Computed values

compound  theory  remark  result
TiN (100) (Fm-3m)/TiSi2 (111) (Fddd)  r²SCAN+rVV10  -  separation work 1.23 J/m2; shortest nearest-neighbor distance across the interface 1.82 Å; junction contact potential -1.73 eV
CuAlSe2 (110) (I-42d)/K2O (110) (Fm-3m)  r²SCAN+rVV10  -  separation work 1.54 J/m2; shortest nearest-neighbor distance across the interface 1.69 Å; interfacial dipole energy 3.18 eV
Fm-3m CaF2(110) on Pmc21 AlGaN2(100) [wurtzite (11-20)]  r²SCAN+rVV10  -  separation work 1.52 J/m2; shortest nearest-neighbor distance across the interface 1.76 Å; interfacial dipole energy -2.22 eV
AlGaAs2 (112) (P-4m2) [zincblende (110)]/BiFeO3 (11-20) (R3c)  r²SCAN+rVV10  -  separation work 1.70 J/m2; shortest nearest-neighbor distance across the interface 1.75 Å; interfacial dipole energy 0.241 eV
Fm-3m TiN(100) on R-3m Cs2O(0001)  r²SCAN+rVV10  this method failed a lab check: work of separation  separation work 0.374 J/m2
MgS (100) (Fm-3m)/YScO3 (100) (Pnma)  r²SCAN+rVV10  -  separation work 0.866 J/m2; shortest nearest-neighbor distance across the interface 1.99 Å; interfacial dipole energy 0.462 eV
Cu3TaTe4 (100) (P-43m)/Cu2HgSiTe4 (001) (I-42m)  r²SCAN+rVV10  -  separation work 0.723 J/m2; shortest nearest-neighbor distance across the interface 2.58 Å; interfacial dipole energy -0.436 eV
Pm-3m ZrIr3(110) on Fm-3m Au(110), fit 4  r²SCAN+rVV10  -  separation work 4.10 J/m2; shortest nearest-neighbor distance across the interface 2.78 Å; junction contact potential -1.05 eV